r2SCAN+rVV10 predicts that RuAl(110) on LaOBr(001) (matlockite structure) has a spacing of 2.73 Å.